Computed values

Formula & Space group & System & Method & Result \\
\hline
orthorhombic Cu$_{2}$YZn & Pnma, no. 62 & - & DFT (r2SCAN) & a 6.891 Å; b-axis lattice constant 4.111 Å; lattice parameter c 9.360 Å; crystallographic density D$_{x}$ 7.048 g/cm³; average nearest-neighbor distance 2.556 Å; closest atom–atom distance 2.492 Å \\
MoSeTe & P-3m1 & neutral Te vacancy (site 2 of 2), 36-atom cell & DFT (r2SCAN) & calculated energy of the lowest unoccupied state relative to the highest occupied state 0.179 eV \\